Computed values

[r2SCAN + T-matrix and Boltzmann transport] 3C-SiC (space group F-43m), interstitial Ta, charge +3, no free-carrier scattering, 1e20 defects/cm³ (remark: this method missed its lab check on dopants that give free carriers; the defect's scattering is probably a little low): ⟨τ_ph-def⁻¹⟩ at 2 THz = 9.1 ns⁻¹, ⟨τ_ph-def⁻¹⟩ at 3 THz = 530 ns⁻¹, ⟨τ_ph-def⁻¹⟩ at 4 THz = 450 ns⁻¹, ⟨τ_ph-def⁻¹⟩ at 6 THz = 150 ns⁻¹, ⟨τ_ph-def⁻¹⟩ at 8 THz = 220 ns⁻¹, ⟨τ_ph-def⁻¹⟩ at 12 THz = 190 ns⁻¹